Computed values

Crystal  System  Functional  Remark  Substrate workfunction (WF) before SAM deposition [eV]
bare RuAl(110)  ordered monolayer of the thiol C6H6S (R-SH → RS* + ½ H2, R = phenyl), 3.19 molecules per nm², 2 per cell  rev-vdW-DF2  not checked against measurements; r2SCAN+rVV10's magnetism here may be an artefact  4.95